First-principles data

Q: What does DFT (PBEsol) give for Rh21CoPt2 intermetallic (Immm, no. 71)?
A: The cell volume per atom is 13.5 A^3/atom.